formula, system, functional, remark, result
"a-SiOCN (11 at.% H, Si40O40N18C10H14 supercell)", "reaction Si-C + HBr → Si-Br + H-C of one molecule with one Si-C bond, at one 1.86 Å bond picked as typical, with the attacked Si bonded to 2 O, 1 N and 1 C, and the leaving C to 2 H and 2 Si at angles of 109°, 110° and 112° to the bond, in the product", r2SCAN+rVV10, the glass is a bond-switching model, Bader charge of the attacked Si 3.11 e; Bader charge of the leaving C -0.74 e; Bader charge of the molecule's Br -0.68 e; Bader charge of the transferred H 0.04 e
"Si-rich hydrogenated amorphous silicon nitride (a-SiN:H, 13 at.% H, Si52N56H16 supercell)", "reaction Si-H + NH3 → Si-NH2 + H2 of one molecule with one Si-H bond, at one 1.49 Å bond picked for a low product, with the attacked Si bonded to 1 H, 2 N and 1 Si, and the leaving H to 1 Si, in the product", r2SCAN+rVV10, the glass is a bond-switching model, Bader charge of the attacked Si 2.47 e; Bader charge of the molecule's N -1.61 e
normal-density SiO2 continuous random network generated by bond switching, "reaction Si-O + HCl → Si-Cl + H-O of one molecule with one Si-O bond, at one 1.62 Å bond picked for a low transition state, with the attacked Si bonded to 4 O, and the leaving O to 2 Si at an angle of 122° to the bond, at the transition state", r2SCAN+rVV10, the glass is a bond-switching model; the attacked bond doesn't fully break, Bader charge of the attacked Si 3.22 e; Bader charge of the leaving O -1.55 e; Bader charge of the molecule's Cl -0.64 e; Bader charge of the transferred H 0.60 e
amorphous Al2SiO5, "reaction Si-O + HCl → Si-Cl + H-O of one molecule with one Si-O bond, at one 1.57 Å bond picked for a low transition state, with the attacked Si bonded to 4 O, and the leaving O to 1 Si and 1 Al at an angle of 134° to the bond, in the product", r2SCAN+rVV10, a learned potential made the glass; other bonds change too; the attacked bond doesn't fully break, Bader charge of the attacked Si 3.21 e; Bader charge of the leaving O -1.52 e; Bader charge of the molecule's Cl -0.77 e; Bader charge of the transferred H 0.68 e
Si30B8O72 glass (a borosilicate with cation ratio B:Si = 4:15), "reaction Si-O + HCl → Si-Cl + H-O of one molecule with one Si-O bond, at one 1.62 Å bond picked as typical, with the attacked Si bonded to 4 O, and the leaving O to 2 Si at an angle of 130° to the bond, at the transition state", r2SCAN+rVV10, the glass is a bond-switching model; the highest of 2 saddles, Bader charge of the attacked Si 3.18 e; Bader charge of the leaving O -1.46 e; Bader charge of the molecule's Cl -0.75 e; Bader charge of the transferred H 0.66 e
amorphous Si42C10O64 cell representing H-free SiOC with 9 at.% C, "reaction Si-C + H2S → Si-SH + H-C of one molecule with one Si-C bond, at one 1.88 Å bond picked as typical, with the attacked Si bonded to 2 O and 2 C, and the leaving C to 4 Si at angles of 87°, 109° and 139° to the bond, with the molecule beside it, before it reacts", r2SCAN+rVV10, the glass is a bond-switching model, Bader charge of the attacked Si 3.02 e; Bader charge of the leaving C -2.75 e; Bader charge of the molecule's S 0.07 e; Bader charge of the transferred H -0.04 e
amorphous Hf2Si2O5N2, "reaction Si-O + NH3 → Si-NH2 + H-O of one molecule with one Si-O bond, at one 1.59 Å bond picked for a low transition state, with the attacked Si bonded to 3 O and 1 N, and the leaving O to 1 Si and 1 Hf at an angle of 132° to the bond, with the molecule beside it, before it reacts", r2SCAN+rVV10, a learned potential made the glass; other bonds change too, Bader charge of the attacked Si 3.21 e; Bader charge of the leaving O -1.50 e; Bader charge of the molecule's N -1.32 e; Bader charge of the transferred H 0.44 e
bridged organosilica glass (SiCOH) with 25% CH2 and 75% O bridges (simulated as Si32C16O48H32), "reaction Si-O + H2S → Si-SH + H-O of one molecule with one Si-O bond, at one 1.63 Å bond picked for a low transition state, with the attacked Si bonded to 3 O and 1 C, and the leaving O to 2 Si at an angle of 138° to the bond, with the molecule beside it, before it reacts", r2SCAN+rVV10, the glass is a bond-switching model, Bader charge of the attacked Si 3.14 e; Bader charge of the leaving O -1.64 e; Bader charge of the molecule's S 0.04 e; Bader charge of the transferred H -0.02 e
non-crystalline Si4O5N2, "reaction Si-N + H2 → Si-H + H-N of one molecule with one Si-N bond, at one 1.71 Å bond picked as typical, with the attacked Si bonded to 1 O and 3 N, and the leaving N to 3 Si at angles of 113° and 119° to the bond, at the transition state", r2SCAN+rVV10, a learned potential made the glass; the attacked bond doesn't fully break, Bader charge of the attacked Si 3.10 e; Bader charge of the leaving N -2.15 e; Bader charge of the molecule's attacking H -0.58 e; Bader charge of the transferred H 0.41 e
"amorphous Si40C44H60 (SiC:H, [H] = 42 at.%)", "reaction Si-H + HBr → Si-Br + H2 of one molecule with one Si-H bond, at one 1.49 Å bond picked for a low transition state, with the attacked Si bonded to 1 H and 3 C, and the leaving H to 1 Si, at the transition state", r2SCAN+rVV10, the glass is a bond-switching model, Bader charge of the attacked Si 2.67 e; Bader charge of the leaving H -0.15 e; Bader charge of the molecule's Br -0.66 e; Bader charge of the transferred H 0.08 e
"a-SiOₓ (x = 1.75, Si40O70 model)", "reaction Si-Si + HBr → Si-Br + H-Si of one molecule with one Si-Si bond, at one 2.32 Å bond picked as typical, with the attacked Si bonded to 3 O and 1 Si, and the leaving Si to 2 O and 2 Si at angles of 106°, 106° and 117° to the bond, at the transition state", r2SCAN+rVV10, the glass is a bond-switching model; other bonds change too, Bader charge of the attacked Si 3.03 e; Bader charge of the leaving Si 1.90 e; Bader charge of the molecule's Br -0.47 e; Bader charge of the transferred H -0.68 e
amorphous SiO2 with one OH group to six Si (modelled as Si36O75H6), "reaction Si-OH + HBr → Si-Br + H2O of one molecule with one Si-OH bond, at one 1.62 Å bond picked for a low transition state, with the attacked Si bonded to 4 O, and the leaving O to 1 H and 1 Si at an angle of 124° to the bond, before the molecule comes", r2SCAN+rVV10, the glass is a bond-switching model, Bader charge of the attacked Si 3.26 e; Bader charge of the leaving O -1.48 e